Within r²SCAN, a N dopant on a P site complexed with an In monovacancy in zinc-blende InP (F-43m, no. 216) (charge -3, C3v symmetry, local vibrational mode: the highest of 2, 2-fold degenerate) is found to have a change in harmonic vibrational frequency on ¹⁵N labelling of the ¹⁴N atom of the defect of -18.4 cm^-1.
Within r²SCAN, interstitial O next to interstitial O in bixbyite In2O3 (Ia-3) (charge -2, C1 symmetry, local vibrational mode: the 2nd highest of 5) (remark: its lab check passed, but had no case like this) is found to have a ¹⁶O → ¹⁸O isotope shift of the harmonic frequency (both defect O atoms substituted) of -4.9 cm^-1.
A Si dopant on a Ga site complexed with an In monovacancy in CuAu-I ordered InGaAs<sub>2</sub> (P-4m2, no. 115) (In and Ga in alternate (001) planes (the real alloy is mostly random), charge 0, C1 symmetry, local vibrational mode: the 2nd highest of 3) was studied in r²SCAN (remark: a nearby empty level may soften the modes too much), where its change in harmonic wavenumber when the defect's silicon-28 atom is replaced by silicon-30 equals -9.4 cm^-1.
A B dopant on a Ga site complexed with a Mg dopant on a Ga site in zinc-blende GaAs (F-43m, no. 216) (charge -1, Cs symmetry, local vibrational mode: the 5th highest of 6) was studied in r²SCAN, where its change in harmonic vibrational wavenumber when magnesium-26 replaces magnesium-24 in the defect center equals -9.6 cm^-1.
A N dopant on an O site complexed with an O monovacancy in cubic Y<sub>2</sub>O<sub>3</sub> (Ia-3, no. 206) (charge +1, C1 symmetry, local vibrational mode: the only one, mainly a stretch of Y-N) was studied in r²SCAN (remark: its lab check passed, but had no case like this), where its change in harmonic vibrational frequency on ¹⁵N labelling of the ¹⁴N atom of the defect equals -16.2 cm^-1.
Within r²SCAN, a Si dopant on a Hf site complexed with a Si dopant on a Hf site in polar orthorhombic HfO<sub>2</sub> (Pca2<sub>1</sub>, no. 29) (charge -2, C1 symmetry, local vibrational mode: the 3rd highest of 7) (remark: its lab check passed, but had no case like this) is found to have an isotopic shift of the harmonic frequency on replacing both ²⁸Si atoms of the defect with ³⁰Si of -6.5 cm^-1.
A Cl dopant on a Te site complexed with a P dopant on a Te site in ZnTe (F-43m, no. 216) (charge 0, Cs symmetry, local vibrational mode: the 6th highest of 9, mostly of atoms other than the defect's P and Cl, in a phonon gap) was studied in r²SCAN (remark: its lab check passed, but had no case like this), where its isotope shift of the harmonic wavenumber for ³⁷Cl in place of ³⁵Cl at the defect's Cl equals -0.1 cm^-1.
A N dopant on an O site complexed with the H interstitial in periclase (MgO) (charge +1, Cs but nearly C3v symmetry, local vibrational mode: the highest of 3, mainly a stretch of N-H) was studied in r²SCAN, where its H→D isotope shift of the defect's harmonic vibrational frequency equals -889.3 cm^-1, its ν(H)/ν(D) (harmonic, H → D at the defect) equals 1.367 and its change in harmonic vibrational frequency on ¹⁵N labelling of the ¹⁴N atom of the defect equals -7.5 cm^-1.